First-principles data

Within SevenNet-0 (machine-learned potential), Mg_Al in A15 Nb3Al (1 of 16 replaced) is found to have a ΔE_sub of 2.00 eV.
Within SCAN+rVV10, Sn substituting for In in InGaSb2 (Pmc21) (1 in 8) (remark: doubtful: it includes the strain energy of another functional's geometry) is found to have a ΔE_sub of 0.72 eV.